DFT results

Compound; Space group; Case; Theory; Remark; Result
trigonal S5 Se5 Sn4 V1; P3m1; neutral interstitial Li, cell size N_atoms = 45; r2SCAN+D3(BJ); doubtful: the cells may differ in a second way, such as a distortion that only some of them made, so their differences needn't come from the stated change; "total spin magnetic moment of the cell 3.452 μB; largest atomic spin magnetic moment 1.761 μB"
Mn2SnF6; P-31m; neutral F vacancy, 27-atom cell; LDA; doubtful; "total spin magnetic moment of the cell 29 μB; largest atomic spin magnetic moment 4.840 μB"
tetragonal Hf2 Ni4 Sb4 Zr1; I-42m; Co dopant on a Ni site, 1 of 16 replaced; MS1; -; "total spin magnetic moment of the cell 1 μB; largest atomic spin magnetic moment 1.023 μB"
ScAlTiO5; Cmc21; Cl substituting for O (site 1 of 5), 1 in 30; HLE17; -; "total spin magnetic moment of the cell 1 μB; largest atomic spin magnetic moment 0.877 μB"
trigonal I1 Mn1 O6 Rb1; P312; neutral interstitial H, cell size N_atoms = 27; PBEsol; -; "total spin magnetic moment of the cell 8 μB; largest atomic spin magnetic moment 2.179 μB"
rhombohedral Al1 Co1 Pt1 Ti1; R3m; neutral antisite Pt on the Co sublattice, cell size N_atoms = 32; r2SCAN+rVV10; doubtful: the moment doesn't fit the electron count, so bands are partly filled on this k-mesh; "total spin magnetic moment of the cell 0.636 μB; largest atomic spin magnetic moment 1.661 μB"
tetragonal Cu2ZnSnS4 (copper zinc tin sulphide); I-42m; Mo dopant on a Zn site, 1 of 5 replaced; r2SCAN+rVV10; doubtful: the moment doesn't fit the electron count, so bands are partly filled on this k-mesh; "total spin magnetic moment of the cell 1.111 μB; largest atomic spin magnetic moment 0.735 μB"
β-magnesium molybdate; -; Mn dopant on a Mg site (site 2 of 2), 1 of 8 replaced; PBEsol; -; "total spin magnetic moment of the cell 5 μB; largest atomic spin magnetic moment 4.054 μB"
GaAl6P4As3; R3m; neutral As vacancy (site 2 of 3), 42-atom cell; M08-SO; doubtful; total spin magnetic moment of the cell 1 μB
cubic Gd2Sn2O7 (gadolinium stannate); Fd-3m; Ge dopant on a Sn site, 1 of 8 replaced; r2SCAN; -; "total spin magnetic moment of the cell 56 μB; largest atomic spin magnetic moment 6.751 μB"
MgZn7O8; Cm; neutral Zn vacancy (site 5 of 7), 32-atom cell; r2SCAN; doubtful: the moment doesn't fit the electron count, so bands are partly filled on this k-mesh; "total spin magnetic moment of the cell 1.751 μB; largest atomic spin magnetic moment 0.425 μB"
wakefieldite (yttrium vanadate); -; Dy dopant on an Y site, 1 of 6 replaced; PBEsol; -; "total spin magnetic moment of the cell 5 μB; largest atomic spin magnetic moment 4.865 μB"
Rb2SbF5; Cmcm; Pb substituting for Sb, 1 in 4; r2SCAN; -; "total spin magnetic moment of the cell 1 μB; largest atomic spin magnetic moment 0.161 μB"
beta-trisilicon tetranitride; -; Rh dopant on a Si site, 1 of 18 replaced; LDA; -; "total spin magnetic moment of the cell 1 μB; largest atomic spin magnetic moment 0.348 μB"
rhombohedral Ag1 O6 Ru1 Sr2; R3; Cs dopant on a Sr site (6-fold site), 1 of 8 replaced; optPBE-vdW; -; "total spin magnetic moment of the cell 2.999 μB; largest atomic spin magnetic moment 0.907 μB"
AgAlS2; P3m1; Zr substituting for Ag, 1 in 9; r2SCAN+rVV10; -; "total spin magnetic moment of the cell 2.999 μB; largest atomic spin magnetic moment 0.977 μB"
trigonal ordered Mg0.375Zn0.625S0.625Se0.375; P3m1; As dopant on a Se site (site 3 of 3), 1 of 12 replaced; HSE06; doubtful; "total spin magnetic moment of the cell 0.000 μB; largest atomic spin magnetic moment 0.000 μB"
tetragonal Co1 Ir9 Ru2; P4/mmm; Ga dopant on a Co site, 1 of 4 replaced; PBEsol; doubtful; "total spin magnetic moment of the cell 1.861 μB; largest atomic spin magnetic moment 1.184 μB"
orthorhombic Ag2 Se3 Sn1; Fdd2; Mn dopant on an Ag site (site 1 of 3), 1 of 8 replaced; PBEsol; doubtful: the moment doesn't fit the electron count, so bands are partly filled on this k-mesh; "total spin magnetic moment of the cell 4.304 μB; largest atomic spin magnetic moment 3.948 μB"
MgZn3S2Se2; P3m1; Ag substituting for Zn (site 4 of 6), 1 in 18; HSE06; doubtful; "total spin magnetic moment of the cell 0.000 μB; largest atomic spin magnetic moment 0.000 μB"
Li2YBiTe4; P2/m; neutral Y vacancy, 32-atom cell; mBEEF; doubtful: the moment doesn't fit the electron count, so bands are partly filled on this k-mesh; "total spin magnetic moment of the cell 2.568 μB; largest atomic spin magnetic moment 0.257 μB"
trigonal C1 Cs1; P31m; neutral Cs-site vacancy (site 1 of 2), cell size N_atoms = 36; PBEsol; doubtful: the moment doesn't fit the electron count, so bands are partly filled on this k-mesh; "total spin magnetic moment of the cell 0.510 μB; largest atomic spin magnetic moment 0.044 μB"
orthorhombic Al4CO4 (aluminium tetraoxycarbide); Cmc21; Cl dopant on a C site, 1 of 4 replaced; r2SCAN; -; "total spin magnetic moment of the cell 1 μB; largest atomic spin magnetic moment 0.054 μB"
Al4NP2As; Pmm2; neutral P vacancy (site 1 of 2), 32-atom cell; HLE17; -; "total spin magnetic moment of the cell 1.005 μB; largest atomic spin magnetic moment 0.108 μB"